Relaxed structures from a DFT study of an ordered monolayer of the thiol C6HF5S (R-SH → RS* + ½ H2, R = pentafluorophenyl) on bare NiAl(110)

They can include metastable forms, forms that only their symmetry keeps from distorting, and reference structures, such as a clean host or a free molecule. Many lattices were held, and may come from another functional. Learned potentials proposed many of the starting structures, and made any amorphous part.

A slab (16 Al, 12 C, 10 F, 16 Ni and 2 S atoms), relaxed in rev-vdW-DF2 with the first 16 atoms held:
56
Lattice="5.7149 0 0 0 8.0821 0 0 0 30" pbc="T T F"
Al 1.429 0 1
Al 4.286 0 1
Ni 0 2.021 1
Ni 2.857 2.021 1
Al 1.429 4.041 1
Al 4.286 4.041 1
Ni 0 6.062 1
Ni 2.857 6.062 1
Ni 0 0 3.021
Ni 2.857 0 3.021
Al 1.429 2.021 3.021
Al 4.286 2.021 3.021
Ni 0 4.041 3.021
Ni 2.857 4.041 3.021
Al 1.429 6.062 3.021
Al 4.286 6.062 3.021
Al 1.428 4.038 5.025
Al 4.286 8.078 5.023
Ni 2.861 2.019 5.077
Ni 5.713 2.017 5.076
Al 4.286 4.037 5.066
Ni 0.003 6.057 5.07
Ni 2.855 6.06 5.07
Al 1.429 8.08 5.065
Ni 2.732 4.055 7.049
Ni 2.978 8.08 7.046
Ni 5.591 8.071 7.047
Al 1.429 2.013 7.102
Al 4.287 2.021 7.118
Ni 0.119 4.047 7.051
Al 4.285 6.043 7.101
Al 1.427 6.075 7.118
S 4.29 3.963 8.677
S 1.435 8.079 8.674
F 3.568 6.787 10.404
C 4.354 3.897 10.456
F 0.72 5.064 10.492
C 1.487 7.957 10.451
F 5.126 1.03 10.645
F 2.277 2.732 10.568
C 2.558 7.353 11.113
C 0.457 0.399 11.236
C 3.334 3.3 11.201
C 5.436 4.433 11.159
C 5.509 4.366 12.545
C 2.605 7.274 12.499
C 0.489 0.333 12.624
C 3.392 3.223 12.587
F 3.634 6.648 13.114
F 0.836 4.922 13.204
F 2.414 2.602 13.282
C 4.484 3.758 13.267
C 1.569 7.809 13.263
F 5.214 0.881 13.362
F 4.547 3.693 14.605
F 1.611 7.738 14.602

A slab (16 Al, 12 C, 10 F, 16 Ni and 2 S atoms), relaxed in rev-vdW-DF2 with the first 16 atoms held:
56
Lattice="5.7149 0 0 0 8.0821 0 0 0 30" pbc="T T F"
Al 1.429 0 1
Al 4.286 0 1
Ni 0 2.021 1
Ni 2.857 2.021 1
Al 1.429 4.041 1
Al 4.286 4.041 1
Ni 0 6.062 1
Ni 2.857 6.062 1
Ni 0 0 3.021
Ni 2.857 0 3.021
Al 1.429 2.021 3.021
Al 4.286 2.021 3.021
Ni 0 4.041 3.021
Ni 2.857 4.041 3.021
Al 1.429 6.062 3.021
Al 4.286 6.062 3.021
Al 1.428 4.044 5.026
Al 4.286 8.08 5.026
Al 1.429 0.004 5.063
Ni 2.856 2.021 5.092
Ni 5.714 2.02 5.094
Al 4.286 4.038 5.062
Ni 2.857 6.061 5.067
Ni 5.714 6.063 5.066
Ni 0.101 4.078 7.043
Ni 2.757 4.078 7.045
Ni 2.958 8.046 7.044
Ni 5.615 8.046 7.046
Al 4.284 1.98 7.113
Al 1.427 2.063 7.112
Al 4.286 6.048 7.12
Al 1.428 6.075 7.119
S 1.424 0.229 8.685
S 4.282 3.817 8.685
F 1.378 5.841 10.411
F 4.234 6.285 10.415
C 1.385 0.146 10.463
C 4.242 3.898 10.464
F 4.24 1.522 10.644
F 1.383 2.522 10.646
C 4.223 5.127 11.127
C 1.365 6.999 11.125
C 1.369 1.302 11.245
C 4.228 2.741 11.245
C 4.192 5.204 12.515
C 1.334 6.919 12.512
C 1.338 1.244 12.633
C 4.197 2.797 12.633
F 1.321 5.717 13.131
F 4.179 6.406 13.136
C 1.318 0.005 13.273
C 4.179 4.035 13.275
F 4.188 1.661 13.368
F 1.327 2.379 13.37
F 4.151 4.101 14.613
F 1.285 8.019 14.612

A slab (16 Al, 12 C, 10 F, 16 Ni and 2 S atoms), relaxed in rev-vdW-DF2 with the first 16 atoms held:
56
Lattice="-5.7149 4.0411 0 -5.7149 -4.0411 0 0 0 30" pbc="T T F"
Ni -5.715 -2.02 1
Ni -2.857 -2.02 1
Al -10.001 0 1
Al -7.144 0 1
Al -4.286 0 1
Al -1.429 0 1
Ni -5.715 2.021 1
Ni -2.857 2.021 1
Al -7.144 -2.021 3.021
Al -4.286 -2.021 3.021
Ni -8.572 0 3.021
Ni -5.715 0 3.021
Ni -2.857 0 3.021
Ni 0 0 3.021
Al -7.144 2.021 3.021
Al -4.286 2.021 3.021
Al -10.001 -0.034 5.04
Al -4.287 -0.034 5.04
Ni -5.722 -2.056 5.074
Al -7.142 -0.041 5.061
Al -1.43 -0.041 5.057
Ni -8.563 1.987 5.066
Ni -5.719 1.985 5.071
Ni -2.848 1.989 5.065
Ni -11.365 -0.017 7.035
Ni -8.653 -0.023 7.037
Ni -5.634 -0.018 7.045
Ni -2.937 -0.022 7.035
Al -7.146 -2.084 7.083
Al -4.286 -2.066 7.129
Al -7.144 1.946 7.075
Al -4.284 1.978 7.132
S -1.398 -0.424 8.747
S -7.115 -0.403 8.761
F -5.137 -2.352 10.076
F -4.744 2.208 10.129
C -6.961 3.051 10.444
C -7.007 -0.938 10.474
C -6.021 -1.804 10.944
F -3.436 -0.178 10.895
C -5.796 2.465 10.949
F -8.836 0.467 10.993
C -2.286 -0.735 11.343
C -7.885 -0.392 11.413
C -5.929 -2.131 12.294
C -5.672 2.148 12.298
F -5.001 -2.994 12.743
C -2.18 -1.042 12.697
C -7.797 -0.689 12.771
F -4.536 1.597 12.776
C -6.815 -1.571 13.211
C -6.722 2.416 13.177
F -3.199 -0.792 13.542
F -8.631 -0.132 13.669
F -6.722 -1.89 14.513
F -6.599 2.112 14.479

A slab (20 Al, 12 C, 10 F, 20 Ni and 2 S atoms), relaxed in rev-vdW-DF2 with the first 20 atoms held:
64
Lattice="-8.5724 8.0821 0 -2.8575 -4.0411 0 0 0 30" pbc="T T F"
Ni -2.857 -2.02 1
Al -4.286 0 1
Al -1.429 0 1
Ni -8.572 2.021 1
Ni -5.715 2.021 1
Ni -2.858 2.021 1
Al -10.001 4.041 1
Al -7.144 4.041 1
Al -4.286 4.041 1
Ni -8.572 6.062 1
Al -4.286 -2.021 3.021
Al -1.429 -2.021 3.021
Ni -5.715 0 3.021
Ni -2.857 0 3.021
Ni 0 0 3.021
Al -7.144 2.021 3.021
Al -4.286 2.021 3.021
Ni -8.572 4.041 3.021
Ni -5.715 4.041 3.021
Al -7.144 6.062 3.021
Ni -8.559 1.976 5.047
Al -4.27 3.989 5.034
Ni -8.577 6.019 5.044
Ni -2.865 -2.058 5.058
Al -1.431 -0.058 5.058
Al -4.288 -0.042 5.071
Ni -5.751 1.977 5.083
Ni -2.834 1.966 5.072
Al -9.986 4.004 5.074
Al -7.17 3.998 5.067
Ni -5.691 4.013 6.936
Ni -8.566 8.003 6.989
Al -4.264 -2.161 7.15
Ni -5.745 -0.056 7.08
Ni -2.817 -0.076 7.076
Al -4.298 2.012 7.066
Ni -8.582 4.001 7.136
Al -7.151 6.027 7.09
Al -7.143 1.921 7.236
Al -9.989 5.987 7.184
S -4.327 -0.335 8.822
S -7.503 3.42 9.075
C -4.484 -1.548 10.145
F -4.011 2.539 10.052
F -10.42 3.622 10.122
C -8.361 2.424 10.295
F -2.119 -1.621 10.374
F -6.362 1.187 10.638
C -2.872 2.112 10.655
C -9.672 2.658 10.713
C -3.344 -1.981 10.832
C -7.647 1.43 10.975
C -7.394 5.969 11.749
C -2.983 1.317 11.792
C -3.433 -2.758 11.983
C -5.348 4.726 12.007
F -8.648 6.234 12.154
F -4.187 0.944 12.269
C -6.666 4.969 12.39
C -1.831 0.903 12.458
F -2.332 -3.155 12.646
F -4.624 3.788 12.65
F -7.231 4.247 13.377
F -1.934 0.134 13.556

A slab (20 Al, 12 C, 10 F, 20 Ni and 2 S atoms), relaxed in rev-vdW-DF2 with the first 20 atoms held:
64
Lattice="2.8575 8.0821 0 -5.7149 4.0411 0 0 0 30" pbc="T T F"
Ni -2.857 2.021 1
Ni 0 2.021 1
Al -4.286 4.041 1
Al -1.429 4.041 1
Al 1.429 4.041 1
Ni -2.857 6.062 1
Ni 0 6.062 1
Al -1.429 8.082 1
Al 1.429 8.082 1
Ni -2.858 10.103 1
Ni 0 0 3.021
Al -1.429 2.021 3.021
Ni -2.857 4.041 3.021
Ni 0 4.041 3.021
Al -4.286 6.062 3.021
Al -1.429 6.062 3.021
Al 1.429 6.062 3.021
Ni -2.857 8.082 3.021
Ni 0 8.082 3.021
Al -1.429 10.103 3.021
Ni 0.016 2.044 5.05
Ni 0.01 6.102 5.02
Al 1.405 8.118 5.035
Ni -2.854 10.126 5.035
Ni -2.854 2.065 5.083
Al -4.263 4.089 5.066
Al -1.444 4.07 5.058
Al 1.434 4.08 5.052
Ni -2.886 6.112 5.106
Al -1.423 8.117 5.06
Ni 2.806 8.11 6.927
Ni 0.018 4.098 6.967
Al -1.389 6.053 7.041
Ni -2.85 4.065 7.131
Ni -2.898 8.115 7.054
Ni 0.048 8.148 7.073
Al -1.452 10.177 7.091
Al -1.391 2.086 7.164
Al 1.415 6.11 7.181
Al -4.324 6.155 7.271
S -1.432 8.334 8.814
S -3.842 4.713 9.107
F -0.936 4.204 9.959
F 2.031 5.958 10.068
C -1.348 9.523 10.159
F 1.01 9.193 10.313
C -2.868 5.535 10.365
C -1.554 5.173 10.674
C -2.482 10.153 10.682
C -0.124 9.749 10.801
F 0.936 2.752 10.996
C -3.487 6.47 11.205
C -0.87 5.737 11.748
C -2.413 10.967 11.81
C -2.891 2.469 11.934
F 0.367 5.33 12.072
C -2.817 7.053 12.278
F 2.207 7.538 12.295
C -4.04 3.08 12.438
F -1.703 2.682 12.533
C -1.496 6.696 12.538
F -3.426 7.941 13.088
F -3.954 3.881 13.517
F -0.84 7.251 13.575

A slab (20 Al, 12 C, 10 F, 20 Ni and 2 S atoms), relaxed in rev-vdW-DF2 with the first 20 atoms held:
64
Lattice="-8.5724 8.0821 0 -2.8575 -4.0411 0 0 0 30" pbc="T T F"
Ni -2.857 -2.02 1
Al -4.286 0 1
Al -1.429 0 1
Ni -8.572 2.021 1
Ni -5.715 2.021 1
Ni -2.858 2.021 1
Al -10.001 4.041 1
Al -7.144 4.041 1
Al -4.286 4.041 1
Ni -8.572 6.062 1
Al -4.286 -2.021 3.021
Al -1.429 -2.021 3.021
Ni -5.715 0 3.021
Ni -2.857 0 3.021
Ni 0 0 3.021
Al -7.144 2.021 3.021
Al -4.286 2.021 3.021
Ni -8.572 4.041 3.021
Ni -5.715 4.041 3.021
Al -7.144 6.062 3.021
Al -4.241 -0.002 5.043
Ni -2.834 2.033 5.05
Al -7.173 4.012 5.035
Ni -2.824 -2.041 5.05
Al -1.425 -0.013 5.06
Ni -8.593 1.968 5.064
Ni -5.709 2.005 5.11
Al -10.03 3.987 5.062
Al -4.281 4.027 5.096
Ni -8.606 6.03 5.061
Ni -5.538 0.029 7.039
Ni -8.615 3.968 7
Ni -5.911 3.972 7.044
Al -4.237 -1.987 7.066
Ni -2.792 -0.006 7.116
Al -7.216 1.996 7.146
Al -4.207 2.008 7.122
Ni -8.589 8.017 7.105
Al -10.007 5.926 7.153
Al -7.193 6.008 7.18
S -7.125 0.012 8.622
S -1.413 -0.316 8.913
C -1.454 -1.643 10.134
F -3.839 -1.639 10.164
F -4.71 0.826 10.276
F -7.637 6.384 10.292
C -6.94 -0.026 10.398
C -2.664 -2.065 10.693
F -6.31 3.217 10.665
C -8.855 5.989 10.756
C -5.721 0.294 11.004
C -5.119 3.553 11.215
C -2.721 -2.895 11.807
C -8.886 5.174 11.882
F -1.058 0.767 12.316
C -5.511 0.087 12.362
C -10.111 4.759 12.406
F -7.743 4.811 12.495
C -4.937 3.377 12.584
F -4.308 0.357 12.914
C -6.552 -0.39 13.157
F -5.932 2.895 13.357
F -10.15 3.951 13.482
F -6.363 -0.58 14.472

A slab (12 Al, 6 C, 5 F, 12 Ni and 1 S atoms), relaxed in rev-vdW-DF2 with the first 12 atoms held:
36
Lattice="-5.7149 4.0411 0 -2.8575 -4.0411 0 0 0 30" pbc="T T F"
Ni -2.857 -2.02 1
Al -7.144 0 1
Al -4.286 0 1
Al -1.429 0 1
Ni -5.715 2.021 1
Ni -2.857 2.021 1
Al -4.286 -2.021 3.021
Al -1.429 -2.021 3.021
Ni -5.715 0 3.021
Ni -2.857 0 3.021
Ni 0 0 3.021
Al -4.286 2.021 3.021
Ni -2.858 -1.982 5.04
Ni -5.726 -1.978 5.074
Al -7.13 0.049 5.059
Al -4.284 0.035 5.064
Al -1.445 0.024 5.06
Ni -5.703 2.05 5.058
Ni -2.847 -4 6.973
Al -4.264 -2.057 7.08
Ni -2.881 0.042 7.093
Ni -5.711 0.058 7.094
Al -4.294 2.14 7.133
Al -1.442 -1.964 7.177
S -4.3 0.245 8.88
C -4.25 1.616 10.047
F -6.633 1.85 10.096
F -4.734 -2.619 10.185
C -3.028 1.983 10.627
C -5.408 2.204 10.573
C -5.358 3.136 11.605
C -5.811 -1.126 11.656
C -6.98 -0.541 12.143
F -0.774 -0.371 12.103
F -4.618 -0.78 12.183
F -6.916 0.371 13.131

A slab (12 Al, 6 C, 5 F, 12 Ni and 1 S atoms), relaxed in rev-vdW-DF2 with the first 12 atoms held:
36
Lattice="-5.7149 4.0411 0 -2.8575 -4.0411 0 0 0 30" pbc="T T F"
Ni -2.857 -2.02 1
Al -7.144 0 1
Al -4.286 0 1
Al -1.429 0 1
Ni -5.715 2.021 1
Ni -2.857 2.021 1
Al -4.286 -2.021 3.021
Al -1.429 -2.021 3.021
Ni -5.715 0 3.021
Ni -2.857 0 3.021
Ni 0 0 3.021
Al -4.286 2.021 3.021
Ni -2.846 -1.994 5.05
Al -7.16 -0.002 5.022
Al -1.413 0.004 5.023
Ni -5.714 -2.019 5.108
Al -4.286 0.001 5.092
Ni -5.723 1.996 5.05
Ni -5.91 -0.035 7.027
Ni -2.67 0.034 7.03
Ni -0.001 -0.001 6.989
Al -4.222 -2.023 7.132
Al -4.35 2.018 7.134
Al -1.429 -2.02 7.176
S -4.28 -0.003 8.601
C -4.182 0.021 10.384
F -4.391 2.398 10.43
F -3.955 -2.353 10.468
C -4.013 -1.16 11.112
C -4.248 1.223 11.094
C -3.911 -1.149 12.5
C -4.148 1.254 12.481
F -4.202 2.428 13.147
F -3.765 -2.303 13.185
C -3.978 0.063 13.188
F -3.88 0.085 14.527

A slab (12 Al, 6 C, 5 F, 12 Ni and 1 S atoms), relaxed in rev-vdW-DF2 with the first 12 atoms held:
36
Lattice="-5.7149 4.0411 0 -2.8575 -4.0411 0 0 0 30" pbc="T T F"
Ni -2.857 -2.02 1
Al -7.144 0 1
Al -4.286 0 1
Al -1.429 0 1
Ni -5.715 2.021 1
Ni -2.857 2.021 1
Al -4.286 -2.021 3.021
Al -1.429 -2.021 3.021
Ni -5.715 0 3.021
Ni -2.857 0 3.021
Ni 0 0 3.021
Al -4.286 2.021 3.021
Al -7.139 -0.032 5.024
Ni -2.816 -2.032 5.097
Al -4.275 -0.018 5.073
Al -1.437 -0.01 5.053
Ni -5.737 2.006 5.054
Ni -2.88 1.984 5.056
Ni -8.536 0.001 6.938
Ni -5.741 -0.031 6.967
Al -4.315 -2.014 7.072
Ni -2.823 0.016 7.106
Al -4.3 2.006 7.204
Al -7.087 1.951 7.273
S -2.369 -0.948 9.112
F -5.358 -2.213 10.249
C -1.23 -0.186 10.251
F -5.612 1.878 10.389
C -4.344 -2.95 10.76
C -5.874 3.143 10.805
C -3.557 -2.386 11.759
C -7.932 -0.355 11.807
F -3.796 -1.133 12.197
C -2.486 -3.111 12.28
F -6.921 -1.063 12.344
F -7.418 1.475 13.231
